Formula	Symmetry	Case	Method	Remark	Result
MnFePtNi5	Immm	+2% uniaxial strain along [001], other dimensions held	PBEsol	-	N(E) within ~0.2 eV of EF 0.790 states/eV per atom; spin polarisation of the electronic states near the Fermi level -34.31 %; largest single-site spin moment (m_max) 3.284 μ_B; strain-induced change in total energy 4.045 meV per atom; σ_uniaxial (tensile > 0) 5.876 GPa
MoAl2	I4/mmm	-	r²SCAN	without LO-TO splitting	maximum zone-center phonon frequency (no LO-TO splitting) 317 cm⁻¹
wurtzite ZnS	P63mc	+2.4% shear deformation between [11-20] and [1-100]	PBE	-	softest optical mode frequency at q = 0 (negative if unstable) 68.05 cm⁻¹
LiNiZn2	Fm-3m	-	MACE-MPA-0 (machine-learned potential)	-	E_form -0.25 eV atom⁻¹